## Si4C3Ge (Pmn21), (010) surface, t_film = 11.5 Å
v2-sregTM results
near-Fermi-level density of states (DOS, window half-width ≈ 0.2 eV): 0.235 states/eV per atom

## Sc2FeRh5B2 (P4/mbm), Co at the Rh position (14-fold site), substitution level 1/20
PBEsol results
energy of substitution: 0.68 eV

## ordered Hg0.5Zn0.5S0.5Te0.5 (P63mc), As at the Te position, substitution level 1/8
r2SCAN results
energy of substitution: 1.20 eV

## Cs2TcBr4I2 (I4/mmm), (100) surface, t_film = 7.8 Å
r2SCAN+SOC results
near-Fermi-level density of states (DOS, window half-width ≈ 0.2 eV): 1.352 states/eV per atom

## t-hafnium dioxide, vanadium at the Hf position, with 6.25% vanadium
B1WC results
computed widest band gap in the vicinity of the Fermi level: 2.406 eV
computed HOMO-LUMO gap: 2.406 eV
M_tot per cell: 1 μB
largest atomic spin magnetic moment: 0.940 μB
measured: undoped HfO2 (monoclinic, P21/c): band gap 5.7 eV

## SrMgAuAg (R3m), Hf at the Sr position, substitution level 1/13
MS-PBEl results
near-Fermi-level density of states (DOS, window half-width ≈ 0.4 eV): 0.458 states/eV per atom

## Cu3FeSe4 (P-43m)
PBEsol results
near-Fermi-level density of states (DOS, window half-width ≈ 0.4 eV): 0.450 states/eV per atom
largest atomic spin magnetic moment: 2.639 μB

## TaNb2C2 (R-3m), (11-20) surface, t_film = 4.7 Å
r2SCAN results
near-Fermi-level density of states (DOS, window half-width ≈ 0.2 eV): 0.714 states/eV per atom